First-principles data

In vacancy with added H near the amorphous HfO2/amorphous In2O3 interface (0.8 Å into the a-In2O3 from interface 1) was studied in DFT (r2SCAN) (remark: one site in one model; a metastable level in HSE06; the glass itself may hold the carrier; the same calculation in HSE06 missed its lab check), where its thermodynamic transition level ε(+1/0) relative to the valence band maximum of amorphous In2O3 equals 0.43 eV, its thermodynamic transition level ε(0/-1) relative to the valence band maximum of amorphous In2O3 equals 0.40 eV and its thermodynamic transition level ε(-1/-2) relative to the valence band maximum of amorphous In2O3 equals 0.56 eV.